First-principles data

## ZrWRh6 (P4/mmm)
r2SCAN results
DOS at the Fermi level: 0.54 per eV per atom

## copper magnesium tin sulfide (CuMg3Sn2S8) (Imm2)
r2SCAN results
Drude plasma frequency: 1.21 eV
square root of the mean-square Fermi velocity: 1.82 ×10⁵ m/s
ρλ: 65.7 ×10⁻¹⁶ Ω m²
smallest intraband plasma frequency: 1.16 eV
Drude plasma energy (maximum over directions): 1.26 eV
ρ × λ (best axis): 60.9 ×10⁻¹⁶ Ω m²